Q: What does PBEsol molecular dynamics give for one impact of a neutral 25 eV Ar atom on β-Si₃N₄ (0001) face with 6.0 Si–H/nm² plus 6.0 NH/nm² (normal incidence aimed 0.10 Å from H and 0.53 Å from N, these being 0.6 Å above and 0.2 Å below the top respectively, slab at 0 K) (remark: not checked against measurements; one trajectory, not a mean)?
A: The E_kin(reflected Ar) is 4.86 eV and the retained energy fraction of reflected Ar is 19.5 %.

Task: estimate the r²SCAN molecular dynamics result for one impact of a neutral 25 eV Ar atom on bare Mo(110) slab (arriving at 90° to the surface plane, directed at a point 0.1 Å from the highest molybdenum atom, line of approach 0.10 Å from top Mo and 1.47 Å from Mo 2.1 Å down from the top, target at 0 K) (remark: one trajectory, not a mean).
Answer: E_kin(reflected Ar) 6.56 eV, retained energy fraction of reflected Ar 26.2 %, θ_out of reflected Ar w.r.t. the surface normal 11 degrees and scattering angle θ of reflected argon (from the direction of incidence) 169 degrees

Task: estimate the r²SCAN molecular dynamics result for one impact of a neutral 25 eV Ar atom on initially bare Si(100), with buckled dimers (p(2×2)), after adding 16.9 F per nm² (incident along the normal, aimed at a point 0.1 Å from the highest Si atom, on a line that passes 1.43 Å from F 0.7 Å above the top and 1.53 Å from F 0.7 Å above the top, slab at 0 K) (remark: not checked against measurements; the total energy wasn't well conserved; one trajectory, not a mean).
Answer: E_kin(reflected Ar) 0.89 eV, retained energy fraction of reflected Ar 3.6 %, kinetic energy of the SiF2 ejected from the front 1.59 eV and rotational and vibrational kinetic energy of the SiF2 ejected from the front (as it comes clear) 1.13 eV

Task: estimate the r²SCAN molecular dynamics result for one impact of a neutral 35 eV Ar atom on unsupported monolayer h-BN (incident along the normal, aimed at a point 0.1 Å from the middle of the widest gap between the top atoms, on a line that passes 1.35 Å from N at the top and 1.38 Å from B at the top, slab at 0 K) (remark: not checked against measurements; one trajectory, not a mean).
Answer: E_kin(reflected Ar) 1.92 eV, retained energy fraction of reflected Ar 5.5 %, θ_out of reflected Ar w.r.t. the surface normal 4 degrees and scattering angle θ of reflected argon (from the direction of incidence) 176 degrees

Task: estimate the r²SCAN molecular dynamics result for one impact of a neutral 35 eV Ar atom on bare Si₀.₅Ge₀.₅(100)-p(2×2) with asymmetric dimers (incident along the normal, aimed at a point 0.1 Å from the highest Si atom, on a line that passes 0.10 Å from Si 0.9 Å below the top and 1.97 Å from Ge 3.1 Å below the top, slab at 0 K) (remark: not checked against measurements; the slab is thin for this impact; one trajectory, not a mean).
Answer: E_kin(reflected Ar) 1.75 eV, retained energy fraction of reflected Ar 5.0 %, θ_out of reflected Ar w.r.t. the surface normal 21 degrees and scattering angle θ of reflected argon (from the direction of incidence) 159 degrees